Simulation summary

Compound & Symmetry & System & Theory & Magnetic ions' share of the states at the poorer edge of the gap by DMFT, taken as 0 if there is no gap or a wide band sets it [%] \\
\hline
Y2OsGa3 & P63/mmc & double counting: fixed, bands: pbesol, kelvin: 600 & PBEsol+DMFT at 600 K with a fixed double counting & 0.00 \\